Fe-Ir compound FeIr3 [Pmmm, No. 47] by r2SCAN → density of states at the Fermi level with spin-orbit coupling 0.88 per eV per atom, atomization energy per atom with SOC 6.01 eV/atom
Ti-Ni-Ir-Al compound Ti3Ni2IrAl3 [P-62m, No. 189] by r2SCAN → density of states at the Fermi level with spin-orbit coupling 0.41 per eV per atom, atomization energy per atom with SOC 5.11 eV/atom
lanthanum palladium platinum silicide La2PdPt4Si3 [P-4m2, No. 115] by r2SCAN → density of states at the Fermi level with spin-orbit coupling 0.59 per eV per atom
magnesium scandium tantalum nitride MgSc2Ta3N6 [C2/m, No. 12] by r2SCAN → density of states at the Fermi level with spin-orbit coupling 0.26 per eV per atom, atomization energy per atom with SOC 6.67 eV/atom
CuSI [C2/m] by r2SCAN+rVV10 → density of states at the Fermi level with spin-orbit coupling 0.46 per eV per atom
Y4AuSeS2 [P2/m] by r2SCAN → density of states at the Fermi level with spin-orbit coupling 0.52 per eV per atom
lanthanum indium tin telluride La2In3SnTe6 [C2/m, No. 12] by r2SCAN+rVV10 → density of states at the Fermi level with spin-orbit coupling 0.38 per eV per atom
Pt-Zn compound PtZn5 [P-62m, No. 189] by r2SCAN → density of states at the Fermi level with spin-orbit coupling 0.24 per eV per atom, atomization energy per atom with SOC 2.37 eV/atom